Computed values

Q: What does DFT-r2SCAN give for calcium monocarbide (CaC) (No. 71)?
A: The formation energy from the elements is -0.08 eV per atom.